Computed values

| Crystal | Space group | Case | Method | Remark | Result |
|---|---|---|---|---|---|
| BaSrGa4O8 (barium strontium gallium oxide) | P1, no. 1 | - | PBEsol | - | directional harmonic mean hole mass ⟨1/m_h*⟩⁻¹ 1.294 m_0 |
| K3NbSe2Te2 | Fmm2, no. 42 | - | TM | - | directional harmonic mean hole mass ⟨1/m_h*⟩⁻¹ 0.805 m_0 |
| BaNb2O6 (barium niobium oxide) | Pmma, no. 51 | - | EV93 | - | directional harmonic mean hole mass ⟨1/m_h*⟩⁻¹ 2.285 m_0 |
| C8H2Cl4O4 | C2/m, no. 12 | at 3 GPa | LDA | - | directional harmonic mean hole mass ⟨1/m_h*⟩⁻¹ 3.298 m_0 |
| Ti3Ni3PtP4 (titanium nickel platinum phosphide) | Cm, no. 8 | - | BEEF-vdW | - | directional harmonic mean hole mass ⟨1/m_h*⟩⁻¹ 1.227 m_0 |
| MgF2 | Cmce | - | PBEsol | doubtful | directional harmonic mean hole mass ⟨1/m_h*⟩⁻¹ 3.359 m_0 |
| InBiSe2 (indium bismuth selenide) | R3m, no. 160 | - | rSCAN | - | directional harmonic mean hole mass ⟨1/m_h*⟩⁻¹ 0.256 m_0 |
| Ta2O5 (tantalum oxide) | C2/m, no. 12 | -2.25% biaxial strain in the (010) plane, other dimensions held | PBEsol | - | directional harmonic mean hole mass ⟨1/m_h*⟩⁻¹ 1.231 m_0; strain energy 13.92 meV atom⁻¹; mean in-plane stress σ_∥ (positive = tensile) -5.438 GPa |
| MgPb3Se2Te2 | Cmm2, no. 35 | - | PBEsol+U | doubtful | directional harmonic mean hole mass ⟨1/m_h*⟩⁻¹ 0.142 m_0 |
| TaNb3N4 (tantalum niobium nitride) | Cm, no. 8 | - | WC | doubtful | directional harmonic mean hole mass ⟨1/m_h*⟩⁻¹ 0.166 m_0 |
| HfTi3Si2C6 | P3m1, no. 156 | - | TASK | - | directional harmonic mean hole mass ⟨1/m_h*⟩⁻¹ 1.511 m_0 |
| MgCd6S7 (magnesium cadmium sulfide) | R3m, no. 160 | - | PBEsol | - | directional harmonic mean hole mass ⟨1/m_h*⟩⁻¹ 0.390 m_0 |
| tetragonal CaTiO3 perovskite | - | - | r²SCAN | doubtful | directional harmonic mean hole mass ⟨1/m_h*⟩⁻¹ 1.899 m_0 |
| Ag2CO3 | P21/m | -1% uniaxial strain along [001] | PBEsol | doubtful: it relaxed to a cell whose proportions differ from the given one's by over 8% | directional harmonic mean hole mass ⟨1/m_h*⟩⁻¹ 1.066 m_0; strain energy 0.170 meV atom⁻¹; applied uniaxial stress (σ > 0 for tension) -0.367 GPa |
| KNbO3 | P4mm | +5.4% shear strain between [110] and [001] | PBEsol | doubtful | directional harmonic mean hole mass ⟨1/m_h*⟩⁻¹ 1.486 m_0 |
| Tl2SnF2Cl4 | C2/m, no. 12 | -2% biaxial strain in the (001) plane | r2SCAN+rVV10 | - | directional harmonic mean hole mass ⟨1/m_h*⟩⁻¹ 0.778 m_0; strain energy 1.961 meV atom⁻¹; mean in-plane stress σ_∥ (positive = tensile) -0.544 GPa |
| CsK5Sb2 (cesium potassium antimonide) | P3m1, no. 156 | - | PBEsol | doubtful | directional harmonic mean hole mass ⟨1/m_h*⟩⁻¹ 1.606 m_0 |
| Bi2SO5 | P1, no. 1 | at 7.5 GPa | vdW-DF-cx | - | directional harmonic mean hole mass ⟨1/m_h*⟩⁻¹ 1.070 m_0 |
| Mg2TaN3 (magnesium tantalum nitride) | C2/m, no. 12 | - | PBEsol | - | directional harmonic mean hole mass ⟨1/m_h*⟩⁻¹ 0.503 m_0; G_H 142.8 GPa; Young's modulus E in the Hill approximation 343.9 GPa; Poisson's ratio (Voigt–Reuss–Hill average) 0.204; polycrystalline P-wave velocity 7.270 km/s |
| MgZnSn2P4O16 | C2/m | +3% biaxial strain in the (001) plane, other dimensions held | PBEsol | - | directional harmonic mean hole mass ⟨1/m_h*⟩⁻¹ 2.440 m_0; strain energy 16.73 meV atom⁻¹; mean in-plane stress σ_∥ (positive = tensile) 7.741 GPa |
| SrLi6F8 (strontium lithium fluoride) | R-3, no. 148 | - | r²SCAN | doubtful | directional harmonic mean hole mass ⟨1/m_h*⟩⁻¹ 4.629 m_0 |
| tetragonal YNbO4 | I41/a | +2% biaxial strain in the (001) plane | vdW-DF3-opt2 | doubtful | directional harmonic mean hole mass ⟨1/m_h*⟩⁻¹ 2.132 m_0 |
| chloranil (C6Cl4O2) | - | -1.5% biaxial strain in the (001) plane | rVV10 | - | directional harmonic mean hole mass ⟨1/m_h*⟩⁻¹ 2.021 m_0; strain energy 0.416 meV atom⁻¹; mean in-plane stress σ_∥ (positive = tensile) -0.276 GPa |
| CsKTeSe | P3m1, no. 156 | +2.4% uniaxial strain along [11-20], other dimensions held | mTASK | - | directional harmonic mean hole mass ⟨1/m_h*⟩⁻¹ 2.881 m_0 |